First-principles data

| Compound | Space group | Case | Method | Result | measured |
|---|---|---|---|---|---|
| AgMnVO4 | Pc | - | DFT (r2SCAN) | mass density 4.10 g/cm³; ΔE vs. competing phases 117 meV per atom; cohesive energy 5.06 eV per atom | - |
| Al3Ge4Ir3 | Im-3m | - | DFT-PBE | mass density 9.34 g/cm³; ΔE vs. competing phases 73 meV per atom; cohesive energy 5.21 eV per atom; total DOS at the Fermi energy 0.27 per eV per atom | - |
| CaKNaSn | P4/nmm | - | DFT (r2SCAN) | mass density 2.93 g/cm³; ΔE vs. competing phases -4 meV per atom; cohesive energy 2.22 eV per atom | - |
| beta-Fe2O(PO4) | I41/amd | - | r2SCAN+rVV10 | mass density 4.17 g/cm³; ΔE vs. competing phases -37 meV per atom; cohesive energy 5.49 eV per atom; total DOS at the Fermi energy 0.10 per eV per atom | Fe2O(PO4) (Pnma): density 4.18 g/cm³ (single crystal, direct density measurement) |
| MnO | Pbca | - | r2SCAN+U | mass density 4.23 g/cm³ | MnO (Fm-3m): density 5.37 g/cm³ (296 K) |
| As2O7Sr2 | C2/m | - | r2SCAN+rVV10 | mass density 4.12 g/cm³; ΔE vs. competing phases 63 meV per atom; cohesive energy 5.00 eV per atom | - |
| CaNi5Ge3 | Cmcm | - | DFT (r2SCAN) | mass density 7.01 g/cm³; ΔE vs. competing phases -7 meV per atom; cohesive energy 4.54 eV per atom; total DOS at the Fermi energy 0.46 per eV per atom | - |
| BaCrS2 | P4/nmm | - | DFT (r2SCAN) | mass density 4.32 g/cm³; ΔE vs. competing phases 15 meV per atom; cohesive energy 4.50 eV per atom; total DOS at the Fermi energy 0.10 per eV per atom | - |
| NiScTe | Pnma | - | DFT (r2SCAN) | mass density 7.11 g/cm³; ΔE vs. competing phases 276 meV per atom; cohesive energy 4.35 eV per atom; total DOS at the Fermi energy 0.74 per eV per atom | - |
| SBr2 | Fdd2 | - | r2SCAN+rVV10 | mass density 3.37 g/cm³; ΔE vs. competing phases 136 meV per atom; cohesive energy 1.92 eV per atom | - |
| AuBaLaTe3 | Cmcm | - | r2SCAN+rVV10 | mass density 7.06 g/cm³; ΔE vs. competing phases -3 meV per atom; cohesive energy 4.49 eV per atom | - |
| Be3MgO4 | Pmn21 | - | DFT (r2SCAN) | mass density 3.03 g/cm³; ΔE vs. competing phases 77 meV per atom; cohesive energy 5.96 eV per atom | - |
| CaCs2ISb | P4/nmm | - | optB86b-vdW | mass density 3.85 g/cm³; ΔE vs. competing phases 43 meV per atom | - |
| Cl6GeMnRb2 | Fm-3m | - | DFT (r2SCAN) | mass density 3.12 g/cm³; ΔE vs. competing phases 37 meV per atom; cohesive energy 3.32 eV per atom | - |
| TlNb2CTe2 | P-3m1 | - | DFT-PBEsol | mass density 8.87 g/cm³; total DOS at the Fermi energy 0.32 per eV per atom | - |
| FIn | P4/nmm | no spin | r2SCAN+U | mass density 5.58 g/cm³; total DOS at the Fermi energy 0.02 per eV per atom | - |
| FeSi2U | Pbcm | - | DFT (r2SCAN) | mass density 9.01 g/cm³; cohesive energy 5.30 eV per atom; total DOS at the Fermi energy 0.13 per eV per atom | - |
| EuRu2As2 | I4/mmm | - | DFT (r2SCAN) | mass density 8.90 g/cm³; ΔE vs. competing phases -103 meV per atom; cohesive energy 4.89 eV per atom; total DOS at the Fermi energy 0.45 per eV per atom | - |
| CrITe | I41md | - | r2SCAN+rVV10 | mass density 5.78 g/cm³; ΔE vs. competing phases 1 meV per atom; cohesive energy 3.11 eV per atom | - |
| thiospinel FeLu2S4 | - | - | DFT (r2SCAN) | mass density 5.63 g/cm³; ΔE vs. competing phases 49 meV per atom; cohesive energy 5.36 eV per atom | - |
| BaSnSr | Pnma | - | DFT-PBE | mass density 4.55 g/cm³; ΔE vs. competing phases -24 meV per atom; cohesive energy 2.87 eV per atom; total DOS at the Fermi energy 0.01 per eV per atom | - |
| TiCoNi2 | Cmcm | - | DFT (r2SCAN) | mass density 8.13 g/cm³; ΔE vs. competing phases 28 meV per atom; cohesive energy 5.03 eV per atom; total DOS at the Fermi energy 0.46 per eV per atom | - |
| NTi | Pm-3m | - | DFT (r2SCAN) | mass density 4.41 g/cm³; ΔE vs. competing phases 1105 meV per atom; cohesive energy 5.57 eV per atom; total DOS at the Fermi energy 0.48 per eV per atom | NTi (NaCl type, Fm-3m): cohesive energy 6.6 eV per atom; NTi (face-centred cubic, Fm-3m): density 5.4 g/cm³ (298 K) |
| high-temperature cubic ClO4Rb | - | - | rev-vdW-DF2 | mass density 2.78 g/cm³ | ClO4Rb (Pnma): density 3.04 g/cm³ (298 K) |
| CO3Sr | Ama2 | - | DFT-PBE | mass density 3.32 g/cm³; ΔE vs. competing phases 53 meV per atom; cohesive energy 6.00 eV per atom | CO3Sr (strontianite, Pnma): density 3.78 g/cm³ (given as specific gravity) |
| CsI5Tl4 | P4/mmm | - | rev-vdW-DF2 | mass density 6.77 g/cm³; ΔE vs. competing phases 15 meV per atom | - |
| K2Pd4As2F | R-3m | - | DFT (r2SCAN) | mass density 6.11 g/cm³; cohesive energy 3.68 eV per atom; total DOS at the Fermi energy 0.398 per eV per atom | - |
| BaAgSF | P4/nmm | - | DFT (r2SCAN) | mass density 5.83 g/cm³; ΔE vs. competing phases -36 meV per atom; cohesive energy 4.46 eV per atom | - |
| LiIn2AlF6 | Fm-3m | - | DFT (r2SCAN) | mass density 4.69 g/cm³; ΔE vs. competing phases 90 meV per atom; cohesive energy 4.38 eV per atom | - |
| GdRu4Si4 | P4/nmm | - | DFT (r2SCAN) | mass density 8.44 g/cm³; ΔE vs. competing phases -2 meV per atom; cohesive energy 6.14 eV per atom; total DOS at the Fermi energy 0.31 per eV per atom | - |
| B6Be | Fm-3m | - | DFT-PBE | mass density 2.33 g/cm³; ΔE vs. competing phases 232 meV per atom; cohesive energy 5.70 eV per atom; total DOS at the Fermi energy 0.17 per eV per atom | B6Be (phase not stated): density 2.33 g/cm³ (theoretical density) |
| CaH2 | Cmce | - | DFT-PBE | mass density 1.84 g/cm³; cohesive energy 2.61 eV per atom; total DOS at the Fermi energy 0.01 per eV per atom | CaH2 (Pnma): cohesive energy 2.75 eV per atom; CaH2 (distorted PbCl2 type, Pnma): density 1.9 g/cm³ |